Relaxed structures from a DFT study of Nb on Si's site at the C core of the Frank partial of vacancy type in SiC (P63mc)

They can include metastable forms and reference structures, such as a clean host or a free molecule. Learned potentials proposed many of the starting structures, and made any amorphous part.

The defect in the dipole's cell (C360NbSi359, charge -1), relaxed in r2SCAN:
720
Lattice="15.9459 -19.0004 0.0069 16.0182 19.0004 0.1043 0 0 12.3107" pbc="T T T"
Si 21.261 -10.879 0.048
C 15.934 -9.072 0.033
C 14.195 -6.487 0.047
C 21.25 -8.99 0.054
Si 19.471 -8.432 0.05
C 19.479 -6.544 0.069
Si 15.981 -5.928 0.063
Si 21.234 -5.865 0.073
C 16.034 -4.059 0.094
C 21.253 -3.998 0.09
C 10.713 -3.701 0.06
Si 17.797 -3.437 0.102
Si 12.558 -3.334 0.086
C 17.884 -1.565 0.138
C 12.752 -1.517 0.142
Si 16.144 -0.936 0.141
Si 21.362 -0.914 0.144
C 9.018 2.901 0.098
C 14.299 3.41 0.139
C 19.495 3.421 0.146
Si 10.756 3.756 0.123
Si 21.25 3.99 0.141
Si 16.036 4.055 0.137
C 10.7 5.614 0.101
Si 7.118 5.76 0.064
C 16.013 5.929 0.113
C 21.277 5.85 0.105
Si 12.463 6.377 0.106
Si 17.772 6.569 0.109
C 7.124 7.666 0.062
C 12.47 8.255 0.089
C 17.767 8.46 0.089
Si 10.66 8.683 0.08
Si 15.99 9.076 0.088
C 10.661 10.564 0.063
Si 11.059 -0.858 0.156
C 11.165 0.932 0.175
C 16.138 0.929 0.171
Si 9.371 1.082 0.234
Si 14.402 1.549 0.172
Si 19.542 1.551 0.209
C 21.278 0.916 0.294
C 25.257 0.462 1.349
C 4.429 -0.422 1.395
Si 0.784 0.318 1.444
Nb 6.724 0.289 1.447
C 16.781 -16.754 1.488
C 18.617 -14.198 1.537
C 13.232 -14.037 1.51
Si 15.032 -13.488 1.524
C 15.04 -11.568 1.549
C 9.73 -11.097 1.523
Si 13.285 -10.82 1.541
C 7.943 -8.386 1.509
Si 11.511 -8.142 1.542
C 6.16 -5.678 1.492
Si 7.964 -5.208 1.486
C 7.982 -3.292 1.456
C 2.604 -2.928 1.464
Si 4.437 -2.311 1.45
Si 24.23 -1.103 1.538
Si 27.183 0.531 1.485
Si 2.672 2.872 1.495
Si 20.404 -13.506 1.564
C 20.398 -11.576 1.581
Si 18.605 -10.992 1.569
C 18.595 -9.092 1.584
C 13.264 -8.928 1.557
C 23.923 -8.744 1.601
Si 16.827 -8.455 1.578
Si 22.116 -8.304 1.597
C 16.843 -6.566 1.6
C 22.116 -6.435 1.609
C 11.518 -6.26 1.557
Si 18.609 -5.935 1.61
Si 13.337 -5.828 1.587
Si 23.864 -5.711 1.6
C 18.648 -4.063 1.635
C 13.4 -3.981 1.627
C 23.843 -3.89 1.596
Si 15.185 -3.416 1.638
Si 20.398 -3.404 1.637
Si 9.805 -2.969 1.588
Si 25.496 -2.978 1.593
C 29.102 -2.936 1.572
C 30.881 -0.309 1.551
C 6.381 2.472 1.563
C 27.364 2.522 1.57
Si 29.187 3.026 1.586
Si 8.065 3.367 1.631
Si 23.879 3.802 1.578
C 8.046 5.259 1.614
C 23.933 5.647 1.592
C 13.374 5.84 1.65
Si 25.754 6.006 1.607
Si 9.784 6.109 1.635
Si 15.126 6.534 1.649
Si 20.416 6.508 1.641
C 9.8 7.99 1.621
Si 7.981 8.377 1.605
C 15.123 8.42 1.63
C 20.416 8.388 1.623
Si 23.993 8.726 1.614
Si 13.328 8.939 1.626
Si 18.653 9.073 1.624
C 13.316 10.839 1.607
C 18.635 10.967 1.608
Si 11.508 11.297 1.601
Si 22.2 11.417 1.609
Si 16.851 11.627 1.606
C 11.491 13.212 1.59
C 16.827 13.544 1.589
Si 13.212 14.085 1.584
Si 18.624 14.163 1.589
Si 14.964 16.752 1.564
C 15.292 -1.553 1.68
C 20.496 -1.543 1.676
C 10.005 -1.128 1.685
Si 13.565 -0.915 1.695
Si 18.738 -0.937 1.682
C 8.93 0.055 1.704
C 13.583 0.927 1.724
C 18.702 0.928 1.738
Si 16.964 1.561 1.712
C 11.683 3.321 1.681
C 16.899 3.438 1.68
C 22.094 3.36 1.685
Si 13.412 3.987 1.676
Si 18.644 4.055 1.68
C 18.642 5.93 1.652
Si 11.837 1.502 1.75
Si 22.17 1.514 1.872
Si 24.478 1.276 2.835
Si 3.547 0.275 2.943
C 14.037 -16.692 3.017
Si 15.874 -16.101 3.03
Si 8.844 -7.846 3.049
C 8.828 -5.949 3.036
Si 5.278 -4.979 3.025
C 5.281 -3.08 3.003
Si 7.108 -2.584 3.011
C 6.822 -0.748 3.03
C 1.686 -0.332 2.983
C 28.052 -0.271 3.048
C 3.587 2.236 3.027
C 15.912 -14.172 3.06
Si 17.713 -13.556 3.077
Si 12.382 -13.296 3.052
C 17.715 -11.634 3.102
C 12.382 -11.382 3.076
Si 15.941 -10.968 3.093
Si 21.261 -10.879 3.129
Si 10.636 -10.566 3.065
C 15.933 -9.072 3.11
C 21.25 -8.991 3.132
C 10.598 -8.676 3.074
Si 14.176 -8.364 3.102
Si 19.471 -8.432 3.128
Si 24.796 -8.041 3.141
C 14.195 -6.487 3.123
C 19.48 -6.544 3.146
C 24.797 -6.17 3.138
Si 15.981 -5.928 3.141
Si 10.653 -5.558 3.091
Si 26.518 -5.27 3.135
C 10.699 -3.689 3.127
Si 22.991 -3.316 3.134
C 26.489 -3.341 3.129
Si 28.153 -2.336 3.106
C 23.159 -1.42 3.108
Si 29.954 0.353 3.085
Si 5.398 2.961 3.075
C 24.698 3.094 3.096
Si 26.544 3.326 3.118
C 5.369 4.914 3.112
C 26.601 5.248 3.142
Si 7.116 5.759 3.148
Si 23.075 6.331 3.142
C 7.124 7.665 3.144
C 10.661 10.563 3.143
C 21.298 10.841 3.149
C 15.969 10.975 3.149
Si 14.17 11.549 3.143
Si 19.524 11.572 3.148
C 14.138 13.489 3.127
C 19.499 13.476 3.132
Si 15.919 14.182 3.125
C 15.886 16.109 3.108
Si 17.712 16.741 3.1
Si 21.235 -5.865 3.15
C 16.033 -4.058 3.172
C 21.254 -3.999 3.168
Si 17.796 -3.436 3.179
Si 12.543 -3.329 3.164
C 17.881 -1.564 3.216
C 12.69 -1.505 3.231
Si 16.14 -0.934 3.221
Si 21.363 -0.913 3.221
C 8.983 2.871 3.187
C 14.298 3.409 3.219
C 19.496 3.421 3.223
Si 10.728 3.737 3.211
Si 21.251 3.99 3.219
Si 16.034 4.055 3.215
C 10.69 5.603 3.181
C 16.012 5.928 3.192
C 21.277 5.85 3.183
Si 12.456 6.371 3.185
Si 17.771 6.569 3.188
C 23.076 8.204 3.15
C 12.467 8.251 3.168
C 17.767 8.46 3.168
Si 10.659 8.681 3.16
Si 21.319 8.955 3.159
Si 15.99 9.074 3.166
Si 10.972 -0.863 3.256
C 11.011 0.922 3.307
C 16.132 0.931 3.25
Si 9.151 0.99 3.326
Si 14.393 1.549 3.255
Si 19.544 1.551 3.286
C 21.28 0.916 3.371
Si 6.167 0.204 4.448
C 25.258 0.461 4.427
C 7.984 -3.357 4.541
C 2.594 -2.919 4.546
Si 4.416 -2.328 4.529
C 4.365 -0.372 4.526
Si 0.771 0.318 4.527
C 16.775 -16.755 4.567
C 18.613 -14.197 4.616
C 13.231 -14.037 4.587
Si 15.031 -13.489 4.602
Si 20.397 -13.498 4.647
C 15.04 -11.569 4.627
C 9.73 -11.098 4.6
Si 18.603 -10.991 4.648
Si 13.285 -10.821 4.619
C 13.263 -8.928 4.633
C 7.942 -8.389 4.587
Si 11.511 -8.142 4.617
C 11.516 -6.259 4.63
C 6.152 -5.692 4.569
Si 7.96 -5.244 4.569
Si 24.231 -1.104 4.616
C 30.876 -0.31 4.632
Si 27.183 0.53 4.564
C 6.308 2.291 4.599
C 27.364 2.521 4.647
Si 2.662 2.873 4.569
Si 14.961 16.751 4.644
C 20.394 -11.572 4.665
C 18.594 -9.091 4.661
C 23.923 -8.745 4.68
Si 16.827 -8.454 4.655
Si 22.116 -8.304 4.676
C 16.844 -6.566 4.676
C 22.116 -6.436 4.687
Si 18.609 -5.936 4.688
Si 13.337 -5.828 4.662
Si 23.864 -5.711 4.678
C 18.649 -4.063 4.712
C 13.397 -3.98 4.698
C 23.843 -3.891 4.674
Si 15.182 -3.416 4.713
Si 20.398 -3.404 4.714
Si 9.802 -3.013 4.674
Si 25.496 -2.978 4.671
C 29.1 -2.937 4.651
Si 29.187 3.025 4.664
Si 8.027 3.293 4.704
Si 23.879 3.801 4.655
C 8.024 5.217 4.694
C 23.934 5.647 4.669
C 13.372 5.839 4.728
C 18.643 5.93 4.73
Si 25.755 6.005 4.684
Si 9.773 6.093 4.713
Si 15.125 6.533 4.727
Si 20.416 6.508 4.72
C 9.795 7.98 4.699
Si 7.98 8.376 4.684
C 15.122 8.419 4.709
C 20.416 8.388 4.702
Si 23.993 8.724 4.691
Si 13.327 8.938 4.704
Si 18.652 9.072 4.705
C 13.316 10.838 4.686
C 18.634 10.966 4.692
Si 11.508 11.296 4.68
Si 22.194 11.408 4.689
Si 16.851 11.627 4.686
C 11.491 13.211 4.668
C 16.825 13.545 4.67
Si 13.211 14.085 4.663
Si 18.621 14.161 4.666
C 15.28 -1.551 4.753
C 20.497 -1.544 4.753
C 9.929 -1.182 4.829
Si 13.548 -0.914 4.768
Si 18.738 -0.936 4.758
C 13.558 0.928 4.793
C 18.703 0.928 4.814
Si 11.805 1.502 4.827
Si 16.965 1.563 4.787
C 11.679 3.32 4.758
C 16.901 3.439 4.756
C 22.095 3.36 4.762
Si 13.409 3.986 4.752
Si 18.645 4.055 4.757
Si 22.172 1.515 4.949
C 8.729 -0.07 5.042
C 7.252 -0.542 5.749
Si 24.479 1.277 5.911
Si 7.166 -2.509 6.018
C 14.036 -16.693 6.096
Si 15.871 -16.1 6.11
C 15.91 -14.173 6.139
Si 12.382 -13.297 6.13
Si 10.637 -10.568 6.142
Si 8.845 -7.853 6.128
C 8.832 -5.961 6.114
Si 5.305 -4.952 6.1
C 5.331 -3.012 6.074
C 1.672 -0.33 6.076
C 28.051 -0.271 6.127
Si 3.502 0.299 6.059
C 3.565 2.238 6.114
Si 5.385 2.917 6.139
Si 17.71 -13.557 6.156
C 17.714 -11.635 6.18
C 12.383 -11.383 6.153
Si 15.94 -10.969 6.171
Si 21.261 -10.88 6.207
C 15.933 -9.073 6.188
C 21.251 -8.992 6.211
C 10.6 -8.678 6.151
Si 14.177 -8.364 6.178
Si 19.471 -8.433 6.206
Si 24.796 -8.041 6.219
C 14.196 -6.487 6.198
C 19.48 -6.545 6.224
C 24.797 -6.17 6.216
Si 15.981 -5.928 6.217
Si 21.235 -5.865 6.228
Si 10.658 -5.571 6.171
Si 26.518 -5.27 6.214
C 16.034 -4.058 6.245
C 21.254 -3.999 6.245
C 10.708 -3.709 6.208
Si 12.547 -3.336 6.24
Si 22.991 -3.316 6.212
C 26.489 -3.341 6.208
Si 28.152 -2.336 6.185
C 23.159 -1.42 6.185
Si 29.952 0.353 6.167
C 24.698 3.094 6.174
Si 26.544 3.326 6.196
C 5.373 4.882 6.176
C 26.601 5.248 6.22
Si 7.113 5.745 6.223
Si 23.075 6.33 6.22
C 7.123 7.656 6.22
C 23.076 8.203 6.229
C 12.466 8.251 6.246
C 17.767 8.46 6.248
Si 10.657 8.678 6.236
Si 21.319 8.954 6.238
Si 15.99 9.075 6.245
C 10.661 10.561 6.22
C 21.299 10.841 6.231
C 15.97 10.977 6.228
Si 14.17 11.549 6.222
Si 19.533 11.583 6.226
C 14.139 13.49 6.205
C 19.519 13.5 6.209
Si 15.919 14.184 6.205
C 15.886 16.111 6.189
Si 17.707 16.745 6.187
Si 17.797 -3.437 6.255
C 17.881 -1.564 6.289
C 12.692 -1.51 6.307
Si 10.975 -0.874 6.34
Si 16.14 -0.934 6.291
Si 21.364 -0.913 6.298
C 16.13 0.931 6.32
Si 14.39 1.55 6.321
C 8.982 2.862 6.264
C 14.299 3.41 6.292
C 19.497 3.422 6.3
Si 10.729 3.741 6.284
Si 21.252 3.99 6.296
Si 16.035 4.055 6.29
C 10.687 5.603 6.258
C 16.012 5.928 6.269
C 21.278 5.85 6.261
Si 12.455 6.371 6.262
Si 17.771 6.569 6.266
C 11.033 0.915 6.393
C 21.282 0.916 6.448
Si 19.547 1.551 6.361
Si 9.205 1.012 6.487
Si 6.355 0.238 7.413
C 4.481 -0.354 7.543
C 25.256 0.462 7.504
C 16.773 -16.753 7.65
C 6.163 -5.677 7.645
Si 7.97 -5.225 7.633
C 8 -3.321 7.586
C 2.619 -2.903 7.621
Si 4.452 -2.304 7.603
Si 0.77 0.321 7.616
Si 27.182 0.531 7.642
C 18.613 -14.198 7.695
C 13.231 -14.037 7.666
Si 15.031 -13.489 7.681
Si 20.403 -13.515 7.721
C 15.04 -11.569 7.705
C 20.398 -11.583 7.739
C 9.73 -11.098 7.678
Si 18.605 -10.995 7.725
Si 13.285 -10.821 7.696
C 18.596 -9.094 7.739
C 13.265 -8.93 7.711
Si 16.828 -8.456 7.733
C 7.942 -8.391 7.665
Si 11.514 -8.146 7.696
C 11.522 -6.267 7.708
Si 13.34 -5.831 7.739
Si 25.495 -2.978 7.749
C 29.101 -2.936 7.73
Si 24.23 -1.103 7.693
C 30.876 -0.308 7.715
C 6.344 2.293 7.662
C 27.363 2.521 7.726
Si 2.658 2.877 7.657
Si 29.186 3.026 7.743
Si 23.879 3.801 7.734
C 23.933 5.647 7.747
C 11.491 13.212 7.746
C 16.835 13.553 7.746
Si 13.212 14.086 7.741
Si 18.634 14.174 7.744
Si 14.963 16.753 7.725
C 23.923 -8.746 7.757
Si 22.117 -8.304 7.753
C 16.844 -6.567 7.753
C 22.116 -6.435 7.764
Si 18.609 -5.936 7.765
Si 23.864 -5.711 7.756
C 18.649 -4.063 7.788
C 13.404 -3.984 7.773
C 23.842 -3.89 7.752
Si 15.187 -3.417 7.788
Si 20.398 -3.404 7.791
Si 9.822 -3.013 7.753
C 15.291 -1.554 7.826
C 20.498 -1.544 7.829
Si 13.564 -0.915 7.839
Si 18.74 -0.937 7.832
Si 8.038 3.303 7.783
C 11.685 3.322 7.828
C 16.903 3.439 7.831
C 22.094 3.36 7.84
Si 13.414 3.989 7.826
Si 18.646 4.055 7.834
C 8.028 5.218 7.772
C 13.374 5.841 7.804
C 18.644 5.93 7.808
Si 25.755 6.005 7.762
Si 9.774 6.095 7.79
Si 15.126 6.535 7.804
Si 20.416 6.508 7.798
C 9.795 7.981 7.777
Si 7.979 8.374 7.759
C 15.122 8.421 7.787
C 20.417 8.389 7.781
Si 23.993 8.723 7.77
Si 13.327 8.939 7.781
Si 18.654 9.077 7.782
C 13.316 10.839 7.763
C 18.638 10.974 7.768
Si 11.508 11.296 7.757
Si 22.2 11.415 7.766
Si 16.855 11.632 7.763
C 9.968 -1.184 7.915
C 13.579 0.928 7.866
C 18.706 0.928 7.887
Si 11.835 1.505 7.901
Si 16.97 1.562 7.857
Si 22.17 1.514 8.027
C 8.781 -0.075 8.152
C 7.308 -0.561 8.762
Si 24.477 1.277 8.99
C 5.351 -3.001 9.147
Si 7.192 -2.504 9.082
C 1.716 -0.324 9.14
Si 3.576 0.303 9.12
C 14.036 -16.691 9.175
Si 15.872 -16.099 9.191
C 15.91 -14.171 9.217
Si 17.711 -13.557 9.236
Si 12.382 -13.296 9.208
C 12.383 -11.383 9.231
Si 15.941 -10.969 9.249
Si 10.637 -10.567 9.221
C 10.601 -8.677 9.229
Si 8.847 -7.849 9.202
C 8.837 -5.955 9.184
Si 10.665 -5.572 9.247
Si 5.315 -4.943 9.178
C 28.05 -0.27 9.205
Si 29.951 0.355 9.246
C 3.588 2.238 9.188
Si 5.409 2.907 9.217
C 17.714 -11.635 9.258
Si 21.261 -10.881 9.282
C 15.934 -9.073 9.266
C 21.25 -8.992 9.287
Si 14.177 -8.365 9.257
Si 19.471 -8.433 9.283
Si 24.796 -8.041 9.296
C 14.196 -6.488 9.277
C 19.479 -6.544 9.302
C 24.797 -6.169 9.294
Si 15.982 -5.929 9.295
Si 21.234 -5.865 9.306
Si 26.518 -5.27 9.291
C 16.035 -4.06 9.323
C 21.253 -3.998 9.323
C 10.724 -3.714 9.283
Si 17.798 -3.437 9.332
Si 12.56 -3.337 9.316
Si 22.991 -3.316 9.29
C 26.489 -3.34 9.285
Si 28.152 -2.335 9.262
C 23.158 -1.42 9.264
C 8.998 2.861 9.342
C 24.698 3.094 9.252
Si 26.543 3.326 9.274
C 5.382 4.876 9.251
C 26.601 5.249 9.298
C 10.691 5.605 9.334
Si 7.115 5.75 9.299
C 16.015 5.93 9.345
C 21.277 5.85 9.338
Si 23.075 6.331 9.298
Si 12.459 6.374 9.339
Si 17.773 6.571 9.343
C 7.124 7.659 9.296
C 23.076 8.204 9.308
C 12.467 8.253 9.323
C 17.768 8.462 9.324
Si 10.658 8.68 9.314
Si 21.321 8.958 9.316
Si 15.991 9.078 9.321
C 10.661 10.562 9.297
C 21.302 10.846 9.307
C 15.972 10.98 9.305
Si 14.172 11.551 9.299
Si 19.537 11.589 9.303
C 14.143 13.493 9.282
C 19.527 13.508 9.287
Si 15.926 14.188 9.282
C 15.897 16.117 9.265
Si 17.727 16.752 9.264
C 17.887 -1.565 9.365
C 12.726 -1.515 9.379
Si 11.023 -0.869 9.41
Si 16.15 -0.935 9.366
Si 21.362 -0.914 9.376
C 16.149 0.93 9.392
Si 14.417 1.551 9.39
Si 19.543 1.551 9.44
C 14.306 3.412 9.366
C 19.496 3.421 9.378
Si 10.742 3.744 9.359
Si 21.251 3.99 9.374
Si 16.04 4.057 9.366
C 11.075 0.922 9.461
C 21.279 0.916 9.526
Si 9.251 1.012 9.574
Si 6.388 0.217 10.513
C 4.513 -0.359 10.622
C 25.256 0.462 10.583
C 16.783 -16.753 10.724
C 13.231 -14.036 10.743
C 7.945 -8.384 10.743
C 6.168 -5.673 10.722
Si 7.977 -5.224 10.707
C 8.022 -3.332 10.654
C 2.629 -2.9 10.698
Si 4.468 -2.303 10.683
Si 0.787 0.321 10.686
Si 27.181 0.531 10.72
Si 2.674 2.871 10.737
C 18.618 -14.2 10.771
Si 15.031 -13.488 10.759
Si 20.405 -13.51 10.795
C 15.04 -11.568 10.783
C 20.398 -11.579 10.812
C 9.73 -11.097 10.756
Si 18.605 -10.993 10.802
Si 13.285 -10.82 10.775
C 18.595 -9.093 10.817
C 13.264 -8.929 10.789
C 23.923 -8.744 10.834
Si 16.827 -8.455 10.811
Si 22.116 -8.303 10.83
Si 11.512 -8.144 10.775
C 16.843 -6.566 10.832
C 22.116 -6.435 10.842
C 11.52 -6.263 10.79
Si 18.608 -5.936 10.843
Si 13.34 -5.831 10.818
Si 23.863 -5.711 10.833
C 23.842 -3.89 10.83
Si 9.841 -3.012 10.822
Si 25.495 -2.978 10.826
C 29.103 -2.935 10.805
Si 24.229 -1.103 10.771
C 30.883 -0.306 10.784
C 6.367 2.295 10.753
C 27.363 2.522 10.804
Si 29.186 3.027 10.821
Si 23.878 3.802 10.811
C 8.03 5.23 10.846
C 23.933 5.648 10.825
Si 25.754 6.006 10.84
Si 7.98 8.377 10.836
Si 23.994 8.727 10.848
C 13.317 10.84 10.839
C 18.64 10.975 10.844
Si 11.509 11.297 10.834
Si 22.201 11.42 10.843
Si 16.856 11.634 10.84
C 11.492 13.213 10.823
C 16.838 13.555 10.824
Si 13.213 14.087 10.817
Si 18.639 14.177 10.823
Si 14.967 16.755 10.8
C 18.648 -4.063 10.867
C 13.405 -3.985 10.855
Si 15.19 -3.418 10.867
Si 20.398 -3.404 10.87
C 15.308 -1.557 10.903
C 20.497 -1.544 10.908
Si 13.587 -0.915 10.913
Si 18.738 -0.937 10.913
C 13.623 0.927 10.93
Si 11.898 1.52 10.95
Si 16.966 1.561 10.941
Si 8.052 3.319 10.857
C 11.701 3.332 10.9
C 16.9 3.438 10.911
C 22.094 3.359 10.918
Si 13.425 3.995 10.902
Si 18.644 4.055 10.913
C 13.38 5.845 10.881
C 18.643 5.93 10.885
Si 9.779 6.099 10.868
Si 15.13 6.537 10.881
Si 20.416 6.509 10.875
C 9.796 7.984 10.854
C 15.124 8.422 10.862
C 20.417 8.39 10.857
Si 13.329 8.94 10.858
Si 18.654 9.078 10.859
C 10.03 -1.187 10.963
C 18.703 0.927 10.968
Si 22.169 1.514 11.105
C 8.852 -0.097 11.178
C 7.432 -0.613 11.776
Si 7.203 -2.503 12.143
Si 24.477 1.277 12.068
C 5.354 -3.002 12.224
C 1.706 -0.325 12.207
Si 3.596 0.281 12.213
C 14.038 -16.691 12.25
Si 15.875 -16.1 12.265
C 15.912 -14.172 12.294
Si 17.714 -13.557 12.311
Si 12.382 -13.296 12.286
C 17.715 -11.634 12.335
C 12.382 -11.382 12.309
Si 15.941 -10.968 12.327
Si 10.636 -10.565 12.299
C 10.599 -8.674 12.308
Si 14.176 -8.364 12.335
Si 8.845 -7.842 12.284
C 8.831 -5.943 12.27
Si 10.66 -5.562 12.33
Si 5.315 -4.938 12.256
Si 28.154 -2.335 12.339
C 23.158 -1.42 12.342
C 28.053 -0.27 12.281
Si 29.956 0.354 12.319
C 3.603 2.234 12.269
Si 5.422 2.925 12.305
C 24.698 3.094 12.33
C 5.38 4.896 12.324
C 15.894 16.114 12.34
Si 17.724 16.75 12.34
Si 24.797 -8.04 12.374
C 24.797 -6.169 12.371
Si 26.518 -5.27 12.368
Si 22.991 -3.316 12.368
C 26.489 -3.34 12.362
Si 26.543 3.326 12.351
C 26.601 5.249 12.375
Si 23.075 6.331 12.375
C 23.076 8.205 12.384
Si 21.32 8.958 12.393
C 21.302 10.845 12.383
C 15.97 10.977 12.38
Si 14.171 11.55 12.375
Si 19.537 11.587 12.381
C 14.141 13.491 12.358
C 19.527 13.505 12.365
Si 15.923 14.186 12.358
